DFT results

## LiErO2 (P21/c)
r2SCAN shifted to the HSE06 gap results
remark: 4f levels left out
absorption threshold for vertical transitions at α = 1 μm⁻¹: 5.97 eV
calculated absorption onset energy minus bandgap: 0.17 eV
absorption threshold for vertical transitions at α = 10 μm⁻¹: 6.84 eV
589 nm absorption coefficient due to k-conserving transitions: 0.00 per μm
photovoltaic efficiency limit of a 0.5 μm film from direct optical transitions: 0.0 %

## triclinic RaFe2(P2O7)2 (P-1)
r2SCAN+U shifted to the HSE06 gap results
absorption threshold for vertical transitions at α = 1 μm⁻¹: 4.18 eV
calculated absorption onset energy minus bandgap: 0.06 eV
absorption threshold for vertical transitions at α = 10 μm⁻¹: 4.29 eV
589 nm absorption coefficient due to k-conserving transitions: 0.00 per μm
photovoltaic efficiency limit of a 0.5 μm film from direct optical transitions: 0.0 %

## Cs3BrCl2 (P-3m1)
r2SCAN+rVV10 shifted to the HSE06 gap results
absorption threshold for vertical transitions at α = 1 μm⁻¹: 5.84 eV
calculated absorption onset energy minus bandgap: 0.05 eV
absorption threshold for vertical transitions at α = 10 μm⁻¹: 6.37 eV
589 nm absorption coefficient due to k-conserving transitions: 0.00 per μm
photovoltaic efficiency limit of a 0.5 μm film from direct optical transitions: 0.0 %

## orthorhombic MnSO3·3H2O (P212121)
r2SCAN+U+rVV10 shifted to the HSE06 gap results
absorption threshold for vertical transitions at α = 1 μm⁻¹: 6.25 eV
calculated absorption onset energy minus bandgap: 0.19 eV
absorption threshold for vertical transitions at α = 10 μm⁻¹: 6.83 eV
589 nm absorption coefficient due to k-conserving transitions: 0.00 per μm
photovoltaic efficiency limit of a 0.5 μm film from direct optical transitions: 0.0 %